Compound; System; Theory; Hirshfeld charge on the Cu in the first reactant [e]; Si-Si distance (reacting bond in the second reactant) [Å]; Si-Si Mayer bond order (reacting bond in the second reactant); Hirshfeld charge on the Si at the reaction site in the second reactant [e]
gas-phase oxidative addition Cu(hfac) + Si2H6 → Cu(SiH3)2(hfac); hfac: hexafluoroacetylacetonate; ωB97X-D3(BJ); 0.47; 2.33; 0.95; 0.2